Crystal  Symmetry  Case  Theory  Remark  Result  measured
Ba3CoSb2O9  P63/mmc  -  r2SCAN+U  without LO-TO splitting  ω_max(Γ) 756 cm-1  -
Ag2CdSiS4  I-42m  electrons  HSE06 with spin–orbit coupling  -  maximum power factor per unit relaxation time (PF/τ) at room temperature 1.9 ×10¹⁰ W/(m K² s); maximum power factor per unit relaxation time (PF/τ) at 600 K 5.3 ×10¹⁰ W/(m K² s); maximum power factor per unit relaxation time (PF/τ) at 900 K 9.5 ×10¹⁰ W/(m K² s)  -
In₂ZrF₆  C2/m  -  r2SCAN+rVV10  -  E_form -3.0 eV per atom  -
high-temperature clinoenstatite (MgSiO3)  C2/c  -  r2SCAN  -  static dielectric constant κ 7  MgSiO3 (enstatite, Pbca): static permittivity = 8 (typical rounded value, at MHz to GHz)
La3SbO7  Cmcm  at 300 K  r2SCAN  -  grain-interior phonon thermal conductivity parallel to a at 100 nm grain size 1.6 W/(m K); phonon thermal conductivity in the b direction inside one 100 nm grain 2.0 W/(m K); single-grain lattice thermal conductivity κ_l (c axis, 100 nm grain) 2.9 W/(m K)  -
P2-NaCoO₂  -  -  r2SCAN+U  -  electron–LO-phonon coupling constant α_e 1.35; E_b (electron polaron) 93 meV; polaronic electron mass 1.6 m_0; hole Fröhlich parameter α_h 2.23; hole-polaron binding energy E_b 157 meV; hole polaron effective mass 5.5 m_0  -
AgScCr2O8  I-4m2  at 300 K  r2SCAN  -  third-order force as a percentage of the second-order force for classical thermal displacements 15; percentage of the inverse lifetime of heat-carrying phonons due to four-phonon collisions 21; percentage contribution of tunneling to thermal conductivity 34  -
Zr3N4  Fd-3m  -  r2SCAN  -  average on-site harmonic force constant for zirconium 276 N/m; average on-site harmonic force constant for nitrogen 205 N/m  -